DFT results

ordered Hf0.5Ti1.5Ga (Pmc21, No. 26), neutral native Ti interstitial (Ti_i), 24 atoms/cell | LAK | density of states within about 0.4 eV of the Fermi level: 0.910 states/eV per atom
WTi3Mo2C6 (C2/m, No. 12), neutral Ti vacancy (V_Ti) (site 2 of 2), 36 atoms/cell | r2SCAN+SOC | density of states within about 0.4 eV of the Fermi level: 0.303 states/eV per atom
wakefieldite (yttrium orthovanadate), Pt at the vanadium position (Pt_V), 16.7% Pt substitution | MS-B86bl | net spin moment of the cell: 1.002 μB | largest spin moment on one atom: 0.443 μB
Ca3Cu7Zn2 (C2/m, No. 12), neutral Cu vacancy (V_Cu) (7-fold site), 36-atom simulation cell, with respect to the elemental phases | PET-OMat-S (machine-learned potential) | formation energy: 0.8 eV
PuCl3 (P63/m), (0001) surface, 6.2 Å film | LDA+U+SOC (remark: doubtful: it includes the strain energy of another functional's geometry) | surface energy: 0.7 J/m²
Ag3Bi3ZrS8 (R-3m, No. 166) | HSE06 | volume: 23 Å³ per atom
GeSb2Te4 (R3m), In substituting for Sb (site 2 of 2), 1 in 8 | r2SCAN+rVV10 | calculated widest gap near the Fermi level: 0.278 eV | calculated gap between filled and empty levels: 0.278 eV
Tl2MnGeCl6 (R-3, No. 148) | HSE06 (remark: not the ground state) | hole mass (harmonic mean over directions): 0.490 m_e | largest spin moment on one atom: 4.544 μB
Ti2W2C3 (C2/m, No. 12), (001) surface plane, d_slab = 5.1 Å | HSE06 | calculated band gap: 0.0 eV
ZrS2 (R-3m), sheet, 3 layers | r2SCAN+D3(BJ) | cleavage energy: 0.3 J/m²
MgYPd (P-62m, No. 189), (10-10) surface plane, d_slab = 12.8 Å | r²SCAN | surface energy: 1.2 J/m²
ScSiSe3 (R-3, No. 148), free-standing 2D crystal, 1 ML | LDA | electron effective mass: 0.66 electron masses